{"compound": "diamond cubic silicon", "system": "vacancy-hydrogen pair (V_{Si}–H_{i}), charge -1, C3v symmetry, local vibrational mode: the 2nd highest of 2, a bend or wag of H across its bond to Si, 2-fold degenerate", "method": "r2SCAN", "remark": "the ground state's spin is unsure", "fractional contribution of the defect's hydrogen atom to the kinetic energy of the mode": 0.74, "fraction of the mode's kinetic energy on a Si atom 1.48 Å from the defect's H atom": 0.10, "normalised kinetic energy distribution (KED) weight of the Si atom contributing more to the mode out of 2 nearby": 0.04, "normalised kinetic energy distribution (KED) weight of the Si atom contributing less to the mode out of 2 nearby": 0.04}
{"compound": "4H-silicon carbide", "space_group": "P63mc", "system": "oxygen-oxygen pair (O_{i}–O_{i}), 4H polytype, charge 0, Cs symmetry, local vibrational mode: the highest of 4", "method": "r2SCAN", "fraction of the mode's kinetic energy on a C atom 1.39 Å from the defect's O atom": 0.53, "E_kin(atom)/E_kin(mode) for the defect O closer to its nearest C": 0.24, "mode kinetic energy fraction on the defect O with the longer nearest-neighbor O–C distance": 0.20, "inclination to the crystallographic c axis of the motion of whichever defect O is nearer to its closest C [degrees]": 22}
{"compound": "monoclinic hafnium oxide", "system": "carbon-strontium pair (C_{O}–Sr_{Hf}), charge +4, at a 3-fold site of O, C1 symmetry, local vibrational mode: the highest of 4, mainly a stretch of O-C", "method": "r2SCAN", "fractional contribution of the defect's carbon atom to the kinetic energy of the mode": 0.74, "mode kinetic energy fraction on O at 1.28 Å from the defect C atom (higher value of 2 such neighbors)": 0.17, "fraction of the mode's kinetic energy on an O atom 1.28 Å from the defect's C (smaller fraction of 2 such atoms)": 0.05, "normalized kinetic energy distribution (KED) weight in the mode for a neighboring O atom 1.29 Å away from the defect's C": 0.04}